L12 AlPt3, under biaxial strain of -3.6% in the (001) plane by PET-OMAD-S (machine-learned potential) -> volume 14.0 Å³ per atom
BaSr2TiSn2O9 (space group P3m1) by SevenNet-l3i5 (machine-learned potential) -> volume 13.6 Å³ per atom
Al2O7Si2 (space group C2/m, #12) by HSE06 -> volume 9.7 Å³ per atom
Al3GaLuTi2 (space group Fmm2, #42) by PBEsol -> volume 17.3 Å³ per atom